Computed values

Crystal  Symmetry  Theory  Remark  Result
Tl₂AgCuSe₄  I4̄  r2SCAN+rVV10  -  fraction of incident sunlight absorbed by an opaque specimen 65 %; luminous transmittance of a 10 nm thick film 52 %; spectral width of the hyperbolic regime 0.00 eV; mean imaginary part of the interband dielectric function from 800 to 2500 nm 12
BaAu₂Ge₂  I4/mmm  r2SCAN  metallic, and in good metals electrons carry most of the heat  ratio of bulk modulus to shear modulus 2.69; longitudinal acoustic velocity 3.25 km/s; sound velocity vT (shear mode) 1.62 km/s; average sound speed v_avg 1.81 km/s; θD 189 K; minimum lattice thermal conductivity 0.44 W m⁻¹ K⁻¹